Mo2GaC MAX phase (P63/mmc): calculated and measured properties

Band gap: measured: 0 eV (MAX phase, a metal, no gap) | calculated: SCAN+rVV10 0.00 eV; mBEEF 0.00 eV; revTPSS 0.00 eV; v2-sregTM 0.00 eV; HSE03 0.00 eV; DFT (PBE) 0.00 eV; r2SCAN meta-GGA 0.00 eV; MS1 0.00 eV; DFT-LDA 0.00 eV; TASK 0.00 eV; DFT (PBEsol) 0.00 eV; OFR2 0.00 eV; LAK 0.00 eV; HSE06 hybrid DFT 0.00 eV
Lattice constant c: measured: 13.18 Å (Cr2AlC type) | calculated: DFT (PBEsol) 13.07 Å; DFT (PBE) 13.2 Å; r2SCAN meta-GGA 13.07 Å
Density: measured: 8.79 g/cm³ (theoretical density from lattice parameters) | calculated: DFT (PBE) 8.46 g/cm³; revTPSS 8.7 g/cm³; DFT-LDA 8.9 g/cm³; r2SCAN meta-GGA 8.58 g/cm³; DFT (PBEsol) 8.73 g/cm³